{"formula": "MgRh2", "case": "(10-10) film, thickness ~13 Å, In replacing the outermost Mg atoms", "xc": "vdW-DF-C09", "work function Φ [eV]": 4.46}
{"formula": "AgAuCs2Te2", "sg": "P-6m2", "case": "(11-20) slab, 7.1 Å thick", "xc": "PBEsol", "calculated band gap [eV]": 1.56}